DFT results

Task: estimate the MS-B86bl result for the point defect V(Sb)^0 (next to 2 Ba, 3 Ga and 1 Sn) in BaGaSnSb3 [P21/m, no. 11] (pure-element reservoirs, 24-atom supercell) (remark: doubtful: it includes the strain energy of another functional's geometry).
Answer: E_f 1.3 eV